1. low-density amorphous InGaZnO4 (4.75 g/cm³), O atom (bonded to 2 Ga and 1 Zn; 3.74 Å from the defect) at interstitial H (charge -1; as a hydroxyl; nearest metals Zn at 2.5 Å, In at 2.7 Å, In at 2.7 Å, Ga at 2.9 Å and Ga at 3.6 Å): LAK on r²SCAN geometries (remark: such values missed their lab check; a learned potential made the glass; it may ionize in a larger cell; metals trap two of the electrons, and in HSE06 such forms are almost never as stable as charge +1) ¹⁷O quadrupolar coupling constant C_Q 3.78 MHz
2. cubic diamond (C), substitutional Ga, defect charge of -1: r²SCAN + T-matrix (remark: not checked against measurements) phonon frequency at the scattering resonance 8.4 THz
3. tBuNH2 adsorbed on hydroxylated α-Al2O3(0001), with 15.3 bridging OH per nm², coverage 0.73 per nm², intact: r²SCAN+rVV10 energy cost of deforming the surface to its adsorbed geometry 0.04 eV, adsorbate preparation energy 0.01 eV, E_int between the deformed adsorbate and surface -0.71 eV, nonlocal vdW term of the adsorption energy -0.26 eV
4. gas-phase reaction Sb(SH)3 → Sb(SH)2 + SH: a collision-limit estimate on ωB97M(2)//PBE0-D3(BJ) (remark: not checked against measurements) upper-bound log10 k(p→∞) at 200 °C, with k in s⁻¹ -10.2, upper-bound log10 k(p→∞) at 300 °C, with k in s⁻¹ -5.3, upper-bound log10 k(p→∞) at 400 °C, with k in s⁻¹ -2.0
5. gas-phase reaction Pt(MeCp)(CH3)3 → Pt(MeCp)(CH3)2 + CH3: CCSD(T)//PBE0-D3(BJ) (remark: not checked against measurements) ΔH_rxn at 298 K 226.8 kJ/mol
6. one Na atom on free-standing monolayer GaS with one S vacancy in the upper face, where it lands from above: r²SCAN+rVV10 net Bader charge of Na 0.90 e, μ_Na (Hirshfeld) 0.01 Bohr magnetons, total magnetic moment 1 Bohr magnetons, shortest Na-S distance 2.71 Å
7. gas-phase reaction AlEt3(OMe2) → AlEt3 + Me2O: PBE0-D3(BJ) (remark: this method missed its lab check) reaction enthalpy for bond cleavage at 298 K 79.6 kJ/mol, ΔrS(298 K, 1 bar) 157 J/(mol K)
8. pair of neutral O and Tl atoms in vacuum, lowest electronic state found, classical scattering, repulsive part of the potential, vs. center-of-mass energy: scalar-relativistic ωB97M-V (remark: not checked against measurements) diffusion cross-section Q⁽¹⁾ at E = 100 eV 3.25 Å², diffusion cross-section Q⁽¹⁾ at E = 300 eV 1.97 Å², diffusion cross-section Q⁽¹⁾ at E = 1000 eV 1.01 Å², diffusion cross-section Q⁽¹⁾ at E = 3000 eV 0.488 Å²